According to r²SCAN, TiPd$_{6}$Bi in P4/mmm has a NN Pd–Pd separation of 2.72 angstrom, a minimum Ti–Pd interatomic distance of 2.72 angstrom and a minimum Pd–Bi interatomic distance of 2.82 angstrom.
According to r²SCAN, TiCrAl in Amm2 has a NN Cr–Cr separation of 2.35 angstrom, a minimum Cr–Al interatomic distance of 2.48 angstrom, a minimum Ti–Al interatomic distance of 2.88 angstrom and a minimum Ti–Cr interatomic distance of 2.90 angstrom.
At the r²SCAN+rVV10 level, ordered AgI$_{0.5}$Cl$_{0.5}$ in I$\bar{4}$2d shows a minimum Ag–Cl interatomic distance of 2.59 angstrom and a minimum Ag–I interatomic distance of 2.81 angstrom.
According to r²SCAN+rVV10, SrTeS3 in Pna21 has a minimum Te–S interatomic distance of 2.37 angstrom and a minimum Sr–S interatomic distance of 2.97 angstrom.
According to r²SCAN+rVV10, Ag$_{2}$HgSI$_{2}$ in Cmc2$_{1}$ has a minimum Hg–S interatomic distance of 2.37 angstrom, a minimum Ag–S interatomic distance of 2.55 angstrom and a minimum Ag–I interatomic distance of 2.79 angstrom.
According to r²SCAN, Nb2Co12As7 in P-6 has a minimum Co–As interatomic distance of 2.22 angstrom and a minimum Nb–As interatomic distance of 2.81 angstrom.
At the r²SCAN level, ordered FeGa$_{0.2}$Al$_{0.8}$ in P4/mmm shows a NN Al–Al separation of 2.62 angstrom, a NN Fe–Fe separation of 2.62 angstrom and a NN Ga–Ga separation of 2.62 angstrom.
According to r²SCAN+U, Cu$_{5}$Cr$_{2}$O$_{10}$ in P$\bar{1}$ has a minimum Cr–O interatomic distance of 1.63 angstrom and a minimum Cu–O interatomic distance of 1.89 angstrom.
According to r²SCAN, CaAu6In5 in C2/m has a minimum Au–In interatomic distance of 2.72 angstrom and a minimum Ca–Au interatomic distance of 3.02 angstrom.
At the r²SCAN+U level, LuNi$_{2}$O$_{4}$ in Fd$\bar{3}$m shows a minimum Ni–O interatomic distance of 2.03 angstrom and a minimum Lu–O interatomic distance of 2.08 angstrom.
According to r²SCAN, Co₃ZnB₂ in C2/m has a NN B–B separation of 1.89 angstrom, a minimum Co–B interatomic distance of 2.00 angstrom and a minimum Zn–B interatomic distance of 2.50 angstrom.
According to r²SCAN+rVV10, Tl$_{2}$SrSiO$_{4}$ in Pmn2$_{1}$ has a minimum Si–O interatomic distance of 1.63 angstrom, a minimum Sr–O interatomic distance of 2.37 angstrom and a minimum Tl–O interatomic distance of 2.37 angstrom.
At the r²SCAN level, TiCrMnIr in F$\bar{4}$3m shows a minimum Cr–Mn interatomic distance of 2.65 angstrom, a minimum Ti–Cr interatomic distance of 2.65 angstrom and a minimum Ti–Ir interatomic distance of 2.65 angstrom.
At the r²SCAN+rVV10 level, La3AuN in P4/mbm shows a minimum La–N interatomic distance of 2.55 angstrom and a minimum La–Au interatomic distance of 3.16 angstrom.
At the r²SCAN level, Ba$_{3}$Sr$_{2}$Ca in Cmmm shows a minimum Sr–Ca interatomic distance of 4.12 angstrom and a NN Ba–Ba separation of 4.24 angstrom.
According to r²SCAN, Sr4Cu6F19 in I23 has a minimum Cu–F interatomic distance of 1.91 angstrom and a minimum Sr–F interatomic distance of 2.53 angstrom.